Task: estimate the hybrid DFT (HSE06) result for tetragonal Tl2SCl4Br2 (I4/mmm, no. 139).
Answer: mean atomic volume 28.7 Å^3/atom

Task: estimate the hybrid DFT (HSE06) result for rhombohedral RbK2Cu3P2 (R-3m, no. 166) (+2.25% axial strain along [11-20] at fixed cross-section).
Answer: calculated band gap 2.05 eV

Q: What does DFT (PBEsol) give for monoclinic TaNb4CrC3 (Cm, no. 8)?
A: The calculated band gap is 0.00 eV.

Task: estimate the DFT (r2SCAN) result for Rh8Cu (I4/mmm) (at 12 GPa).
Answer: density of states within about 0.2 eV of the Fermi energy 1.543 states/eV per atom

Q: What does rev-vdW-DF2 give for trigonal NbVI6 (P-31m, no. 162) (uniaxially strained by +1.5% along [11-20])?
A: The mean atomic volume is 35.0 Å^3/atom.

Q: What does MACE-MPA-0 (machine-learned potential) give for hexagonal Zr3NiLiCuAl3 (P-62c, no. 190) (12 GPa)?
A: The mean atomic volume is 15.1 Å^3/atom.

Task: estimate the DFT (PBEsol) result for V7AlN2 (Fm-3m).
Answer: frequency of the lowest Γ-point optical mode (negative values denote imaginary frequencies) 42.74 cm-1

Task: estimate the DFT (r2SCAN) result for tetragonal Ga5P2AsSb2 (I-4m2, no. 119).
Answer: lattice constant a 4.079 Å, c lattice constant 28.81 Å, crystallographic density Dx 5.051 g/cm^3, average nearest-neighbor distance ⟨dNN⟩ 2.476 Å, shortest Sb–X distance (X in the first shell) 2.593 Å and distance from Sb to its farthest first-shell neighbor 2.600 Å

Task: estimate the r²SCAN+D3(BJ) result for trigonal Sn2As2Se5 (P-3m1, no. 164).
Answer: calculated band gap 0.25 eV

Q: What does PET-OMat-S (machine-learned potential) give for trigonal NaGeBiTe3 (P3m1, no. 156)?
A: The formation enthalpy is -0.38 eV per atom.

Task: estimate the hybrid DFT (HSE06) result for tetragonal Cs2PbF2Br4 (I4/mmm, no. 139).
Answer: calculated minimum direct energy gap 2.304 eV

Q: What does HSE06+D3 give for monoclinic C14H24Ge2 (C2/m, no. 12) (1 GPa)?
A: The lattice constant a is 13.71 Å, the unit-cell edge length b is 10.35 Å, the c lattice constant is 5.472 Å, the crystallographic density Dx is 1.514 g/cm^3, the average nearest-neighbor distance ⟨dNN⟩ is 1.134 Å and the shortest H–X distance (X in the first shell) is 1.081 Å.

Q: What does PBEsol+SOC give for UNi2B2C (I4/mmm)?
A: The total magnetic moment per atom is 0.00 Bohr magnetons per atom.

Q: What does rVV10 give for CO2 (P42/mnm) (started as P41212)?
A: The formation enthalpy is -1.44 eV per atom.

Task: estimate the DFT (LDA) result for tetragonal PtNi4 (I4/mmm, no. 139) (spin-polarized, FM).
Answer: density of states within about 0.4 eV of the Fermi energy 1.607 states/eV per atom, degree of spin polarisation around EF -47.04 % and largest on-site spin moment 0.646 μ_B

When unstrained InP (zincblende, F-43m) is measured, the band gap is 1.34 eV (300 K).
Q: What does hybrid DFT (HSE06) give for indium(III) phosphide (under +6.75% shear between [001] and [110])?
A: The calculated band gap is 1.11 eV.

Q: What does BEEF-vdW give for Ta2MnPt9 (P4/mmm) (on the lattice of Zr2MnPt9)?
A: The density of states within about 0.4 eV of the Fermi energy is 0.456 states/eV per atom, the degree of spin polarisation around EF is -1.85 % and the largest on-site spin moment is 4.194 μ_B.

Task: estimate the LAK result for monoclinic W2AlInO8 (Cm, no. 8).
Answer: median ħω of optical transitions 6.225 eV

Task: estimate the PET-OMAD-S (machine-learned potential) result for tetragonal YSc2P3 (I4/mmm, no. 139).
Answer: frequency of the lowest Γ-point optical mode (negative values denote imaginary frequencies) 103.8 cm-1

Task: estimate the optPBE-vdW result for AgZrPd2 (P63/mmc).
Answer: calculated band gap 0.00 eV

Task: estimate the MS0 result for Co6HfTaTiSi6 (Fmm2) (at 15 GPa).
Answer: density of states within about 0.4 eV of the Fermi energy 0.385 states/eV per atom

Task: estimate the DFT (r2SCAN) result for Y2W (I4/mmm) (at 8 GPa).
Answer: mean atomic volume 23.4 Å^3/atom

Task: estimate the DFT (r2SCAN) result for hexagonal Bi2Ge3O9 (P63/m, no. 176).
Answer: calculated minimum direct energy gap 3.611 eV

Task: estimate the DFT (PBEsol) result for orthorhombic Cd5Cu (Cmmm, no. 65) (4 GPa).
Answer: mean atomic volume 18.1 Å^3/atom